Crystal & System & Theory & Remark & H − H(separated reactants) at 298 K [kJ/mol] \\
\hline
gas-phase ligand-exchange intermediate (reactants MoOCl4 + AlH3, products MoH(O)Cl3 + AlH2Cl) & singlet, with both the old and the new bonds & ωB97M-V//ωB97X-D3(BJ) (ωB97X-V for some structures) & not checked against measurements & -93.1 \\
gas-phase ligand-exchange intermediate (reactants NbBr5 + AlH3, products NbHBr4 + AlH2Br) & singlet, with both the old and the new bonds & ωB97M-V//ωB97X-D3(BJ) & not checked against measurements & -132.9 \\
reactant-side complex on the gas-phase pathway from CH3C(O)OH + cyclo[OSiH2OSiH2OSiH2OSiH2] to CH3C(O)OSiH2OSiH2OSiH2OSiH2OH & singlet; second reactant: a molecular model of a siloxane ring of four Si; surface modeled: silica & PBE0-D3(BJ)//ωB97X-D3(BJ) & not checked against measurements & -32.5 \\
intermediate of the gas-phase ligand exchange Ir(acac)(CO)2 + Si2H6 → IrH(CO)2 + CH3C(O)CHC(CH3)OSiH2SiH3 & singlet, whose only reacting bonds are the old Ir-O and the new Ir-H; acac: acetylacetonate & PBE0-D3(BJ)//ωB97X-D3(BJ) & not checked against measurements & -41.1 \\
reactant-side complex (gas-phase protolysis, NbBr5 + CH3OH → Nb(CH3O)Br4 + HBr) & singlet & r²SCAN-D4//ωB97X-D3(BJ) & not checked against measurements & -71.5 \\
reactant complex of the gas-phase ligand exchange Ni(CH2CHCH2)Cp + AlH(CH3)2 → NiHCp + Al(CH2CHCH2)(CH3)2 & singlet & ωB97M-V//ωB97X-D3(BJ) & not checked against measurements & -76.6 \\
product complex of the gas-phase ligand exchange Ru(acac)2(CO)2 + SiH2Cl2 → Ru(acac)Cl(CO)2 + SiH2ClOC(CH3)(CHC(CH3)(O)) & singlet; acac: acetylacetonate & r²SCAN-D4//ωB97X-D3(BJ) & not checked against measurements & -25.0 \\
product complex (PC) for the silylation TiF4(g) + SiHCl3(g) → Ti(SiCl3)F3(g) + HF(g) & singlet & ωB97M-V//ωB97X-D3(BJ) & not checked against measurements & 156.3 \\